Calculated properties

Formula & System & Method & Remark & E$_{LUMO}$ − E$_{vac}$ of the slab after reaction, with any gaseous byproduct removed [eV] \\
\hline
Si(110) covered with adsorbed hydrogen & reaction GeH3SiH3(g) + H* → SiH3* + GeH4(g) (exchange with a surface group; the molecule's Si atom gives one of its own H atoms to the leaving group, and takes the surface's) at a surface Si atom, 1.25 nm² cell & r2SCAN+rVV10 & its k-points omit Γ, so the gap may be too wide & -3.26 \\